Computed values

Compound	Symmetry	Theory	Remark	Result
hexagonal Y<sub>2</sub>CTe	P6<sub>3</sub>/mmc	r2SCAN+rVV10	-	cell volume per atom 22 A^3/atom
delafossite PtCoO<sub>2</sub>(0001) on a hexagonal Cd(0001) substrate, lattice match 2	-	r2SCAN+rVV10	-	work of interfacial separation 3.73 J/m^2; shortest interatomic distance across the interface 2.59 angstrom; work function difference (PtCoO<sub>2</sub> minus Cd) 1.32 eV
monoclinic Y<sub>6</sub>C<sub>2</sub>N	C2/m	r2SCAN+rVV10	-	maximum atomic magnetic moment μ<sub>max</sub> 0.04 Bohr magnetons; J<sub>s</sub> 0.06 T; magnitude of the spin polarization at the Fermi level 5 %
fcc Cu(100) on a cubic ZnS(100) substrate	-	r2SCAN+rVV10	-	shortest interatomic distance across the interface 2.20 angstrom; interface dipole -2.07 eV
cubic BaS(100) on a cubic PbSe(100) substrate	-	r2SCAN+rVV10	-	work of interfacial separation 0.797 J/m^2; shortest interatomic distance across the interface 3.14 angstrom; interface dipole -1.41 eV
cubic LiBr(100) on a tetragonal SrMoO<sub>4</sub>(001) substrate	-	r2SCAN+rVV10	-	work of interfacial separation 0.712 J/m^2; shortest interatomic distance across the interface 2.00 angstrom; interface dipole 0.511 eV
orthorhombic Y<sub>4</sub>C<sub>5</sub>(010) on a cubic ZnS(110) substrate	-	r2SCAN+rVV10	this method failed a lab check: work of separation	work of interfacial separation 1.72 J/m^2
cubic SrF<sub>2</sub>(110) on a tetragonal CdSiAs<sub>2</sub>(101) substrate	-	r2SCAN+rVV10	-	work of interfacial separation 0.391 J/m^2; shortest interatomic distance across the interface 2.21 angstrom; interface dipole -1.27 eV
GaAs<sub>0.9375</sub>P<sub>0.0625</sub>/Al<sub>0.8125</sub>Ga<sub>0.1875</sub>As heterostructure, strained to GaAs (001)	-	HSE06 + spin-orbit coupling	-	conduction band step from GaAs<sub>0.9375</sub>P<sub>0.0625</sub> to Al<sub>0.8125</sub>Ga<sub>0.1875</sub>As 0.158 eV; valence band step from Al<sub>0.8125</sub>Ga<sub>0.1875</sub>As to GaAs<sub>0.9375</sub>P<sub>0.0625</sub> 0.455 eV; calculated energy gap of GaAs<sub>0.9375</sub>P<sub>0.0625</sub> 1.35 eV; calculated energy gap of Al<sub>0.8125</sub>Ga<sub>0.1875</sub>As 1.97 eV
P-4m2 InGaSb2(100) [zincblende (110)] on F-43m GaSb(110)	-	r2SCAN+rVV10	-	work of interfacial separation 1.31 J/m^2; shortest interatomic distance across the interface 2.63 angstrom; interface dipole 0.0240 eV
hexagonal WC(10-10) on a hexagonal MoN(10-10) substrate	-	r2SCAN+rVV10	-	work of interfacial separation 4.33 J/m^2; shortest interatomic distance across the interface 2.02 angstrom; work function difference (WC minus MoN) 1.11 eV
cubic VN(100) on a bcc Na(100) substrate	-	r2SCAN+rVV10	-	work of interfacial separation 0.729 J/m^2; shortest interatomic distance across the interface 2.41 angstrom; work function difference (VN minus Na) 1.04 eV
TiAl(101) on YAlO3(100) (orthorhombic perovskite structure)	-	r2SCAN+rVV10 with HSE06 band edges	-	electron Schottky barrier 2.67 eV
hexagonal Co(10-11) contact to δ-ZnCl<sub>2</sub>(100)	-	r2SCAN+rVV10 with HSE06 band edges	this method failed a lab check: a barrier's change between two metals on one substrate	electron Schottky barrier 1.89 eV; hole Schottky barrier 3.68 eV
SiH/In2Se3-oct heterobilayer	-	r2SCAN+rVV10 with HSE06 band edges	unreliable, as it has next to no gap; this method failed a lab check: barrier for holes	valence band step from SiH to In<sub>2</sub>Se<sub>3</sub>-oct -1.17 eV
cubic Xe(110) on a cubic GaSb(110) substrate	-	r2SCAN+rVV10	-	work of interfacial separation 0.191 J/m^2; shortest interatomic distance across the interface 3.73 angstrom; interface dipole -0.368 eV
cubic LiCl(100) on an orthorhombic Y<sub>3</sub>TaO<sub>7</sub>(010) substrate	-	r2SCAN+rVV10	-	work of interfacial separation 0.787 J/m^2; shortest interatomic distance across the interface 1.79 angstrom; interface dipole 0.313 eV
Fm-3m Ni(100) on P4/nmm WO3(001)	-	r2SCAN+rVV10	this method failed a lab check: work of separation	work of interfacial separation 1.27 J/m^2
Rh dissolved in Cu at 550 K	-	r2SCAN meta-GGA	-	free energy of grain boundary segregation -0.129 eV; most negative segregation energy -0.247 eV; misfit volume ΔV 2.98 Å3
P63/mmc SrIn2P2(0001) on I4/mmm SnF4(001)	-	r2SCAN+rVV10	-	work of interfacial separation 0.702 J/m^2; shortest interatomic distance across the interface 2.09 angstrom; interface dipole -2.62 eV
Fm-3m SrCl2(111) on P63/mmc WS2(0001), fit 2	-	r2SCAN+rVV10	-	work of interfacial separation 0.194 J/m^2; shortest interatomic distance across the interface 3.31 angstrom; interface dipole -0.00611 eV
antifluorite Na<sub>2</sub>Te(111) on a c-BN(111)B substrate, lattice match 2	-	r2SCAN+rVV10	-	work of interfacial separation 1.14 J/m^2; shortest interatomic distance across the interface 2.27 angstrom; interface dipole -3.02 eV
tetragonal Nb<sub>3</sub>Si<sub>2</sub>(110) contact to cubic CaO(100), lattice match 2	-	r2SCAN+rVV10 with HSE06 band edges	this method failed a lab check: a barrier's change between two metals on one substrate	electron Schottky barrier 1.52 eV; hole Schottky barrier 3.79 eV
β-In<sub>0.25</sub>Ga<sub>1.75</sub>O<sub>3</sub>/β-Al<sub>1.5</sub>In<sub>0.5</sub>O<sub>3</sub> heterostructure, strained to β-Al<sub>0.5</sub>Ga<sub>1.5</sub>O<sub>3</sub> (010)	-	a dielectric-dependent hybrid + spin-orbit coupling	-	conduction band step from β-In<sub>0.25</sub>Ga<sub>1.75</sub>O<sub>3</sub> to β-Al<sub>1.5</sub>In<sub>0.5</sub>O<sub>3</sub> 1.05 eV; calculated energy gap of β-In<sub>0.25</sub>Ga<sub>1.75</sub>O<sub>3</sub> 4.89 eV; calculated energy gap of β-Al<sub>1.5</sub>In<sub>0.5</sub>O<sub>3</sub> 6.15 eV